Al₂Co₅La (I4/mmm, tetragonal) by optB88-vdW => density of states within about 0.2 eV of the Fermi level 1.045 states/eV per atom, spin polarisation near the Fermi level -44.87 %, largest spin moment on one atom 1.181 μB
RuTa₃ (P4/mmm, tetragonal) by HSE03 => density of states within about 0.2 eV of the Fermi level 0.299 states/eV per atom, mean Fermi velocity 7.400 10⁵ m/s
NbWV4 (F-43m) by WC => density of states within about 0.2 eV of the Fermi level 0.536 states/eV per atom
Ti₂Hf₃Sc (P6̄2m, hexagonal) by rMS-RPBEl => density of states within about 0.2 eV of the Fermi level 0.841 states/eV per atom
Sn₂Rh (I4/mcm, tetragonal), ε_biax = -1% in the (001) plane by HISS => density of states within about 0.2 eV of the Fermi level 0.274 states/eV per atom, energy relative to the unstrained cell 3.274 meV/atom, mean in-plane stress, positive in tension -2.720 GPa
NbAsS (Immm, orthorhombic), -3% strain applied along the [001] axis by GGA-PBEsol => density of states within about 0.2 eV of the Fermi level 0.725 states/eV per atom, energy relative to the unstrained cell 7.583 meV/atom, uniaxial stress, positive in tension -4.712 GPa
ordered Ta₀.₅Nb₀.₅W₃ (P4/mmm, tetragonal) by HSE06 hybrid DFT (remark: doubtful: the k-mesh, or the interpolation on it, may be too coarse) => density of states within about 0.2 eV of the Fermi level 0.302 states/eV per atom
TiZrNi (I4mm) by r2SCAN meta-GGA => density of states within about 0.2 eV of the Fermi level 1.119 states/eV per atom, mean Fermi velocity 2.391 10⁵ m/s, Drude plasma energy (mean over directions) 3.888 eV, Drude plasma energy (in the basal plane) 4.063 eV, Drude plasma energy (along c) 3.513 eV, resistivity times mean free path, ρλ (mean over directions) 10.80 10⁻¹⁶ Ω m²
PbHfSe₃Te (P3m1, trigonal), ε_biax = +2.4% in the (0001) plane by r2SCAN+rVV10 => density of states within about 0.2 eV of the Fermi level 0.179 states/eV per atom, energy relative to the unstrained cell 10.14 meV/atom, mean in-plane stress, positive in tension 2.338 GPa
TiSb₂ (P4/nmm, tetragonal) by r2SCAN meta-GGA => density of states within about 0.2 eV of the Fermi level 0.469 states/eV per atom, Drude plasma energy (mean over directions) 3.414 eV, Drude plasma energy (in the basal plane) 4.057 eV, Drude plasma energy (along c) 1.435 eV, resistivity times mean free path, ρλ (mean over directions) 21.50 10⁻¹⁶ Ω m², resistivity times mean free path, ρλ (in the basal plane) 15.32 10⁻¹⁶ Ω m²
AuTa₄ (Fmmm, orthorhombic), ε_biax = -2% in the (010) plane by r2SCAN meta-GGA => density of states within about 0.2 eV of the Fermi level 0.840 states/eV per atom, energy relative to the unstrained cell 15.17 meV/atom, mean in-plane stress, positive in tension -6.809 GPa
WNb (Fd3̄m, cubic), -3% strain applied along the [001] axis by r2SCAN meta-GGA => density of states within about 0.2 eV of the Fermi level 0.622 states/eV per atom, mean Fermi velocity 7.522 10⁵ m/s, energy relative to the unstrained cell 14.98 meV/atom, uniaxial stress, positive in tension -9.667 GPa
Ni2Co3Pd (P-6m2), -1.5% biaxial strain in the (11-20) plane by optB88-vdW => density of states within about 0.2 eV of the Fermi level 1.107 states/eV per atom, spin polarisation near the Fermi level -71.94 %, largest spin moment on one atom 1.740 μB
InBi (F-43m) by GGA-PBEsol => density of states within about 0.2 eV of the Fermi level 0.104 states/eV per atom, shear modulus (Hill average) 13.98 GPa, Young's modulus (Hill average) 37.10 GPa, Poisson's ratio (Hill average) 0.327, longitudinal speed of sound in a polycrystal 2.770 km/s, transverse speed of sound in a polycrystal 1.406 km/s
FeSi (Pm-3m), +2% biaxial strain in the (110) plane, other dimensions held by TM (remark: doubtful: the average over energy may be far from the value at the Fermi level itself, and can even change the other way) => density of states within about 0.2 eV of the Fermi level 0.303 states/eV per atom
ScNbCo4 (F-43m), -1% biaxial strain in the (110) plane by AM05 => density of states within about 0.2 eV of the Fermi level 1.279 states/eV per atom
VRh3Ga2 (P4/mmm) by HSE06 hybrid DFT => density of states within about 0.2 eV of the Fermi level 0.321 states/eV per atom
Hf3Co (P4/mmm) by DFT-LDA => density of states within about 0.2 eV of the Fermi level 1.076 states/eV per atom, mean Fermi velocity 3.128 10⁵ m/s
MoTlLiF₆ (P312, trigonal) by GGA-PBEsol => density of states within about 0.2 eV of the Fermi level 0.801 states/eV per atom, spin polarisation near the Fermi level 100 %, shear modulus (Hill average) 7.87 GPa, Young's modulus (Hill average) 21.57 GPa, elastic constant C11 39.60 GPa, elastic constant C12 27.20 GPa
NbTi₂ (Cmcm, orthorhombic) by GGA-PBEsol => density of states within about 0.2 eV of the Fermi level 1.378 states/eV per atom
Zn₂YGe (P4/mmm, tetragonal), ε_biax = +1.6% in the (001) plane by MN12-SX => density of states within about 0.2 eV of the Fermi level 0.264 states/eV per atom, mean Fermi velocity 10.53 10⁵ m/s
ordered In₀.₈Ga₀.₂As₀.₂Sb₀.₈ (R3m, rhombohedral), 4.5 GPa by r2SCAN meta-GGA => density of states within about 0.2 eV of the Fermi level 0.025 states/eV per atom
FeCuB2 (Imm2) by HISS (remark: doubtful: a missing or small moment may come from starting with too little spin, or none) => density of states within about 0.2 eV of the Fermi level 0.243 states/eV per atom, mean Fermi velocity 5.960 10⁵ m/s
W₂VTiN₄ (Amm2, orthorhombic) by r2SCAN meta-GGA => density of states within about 0.2 eV of the Fermi level 0.303 states/eV per atom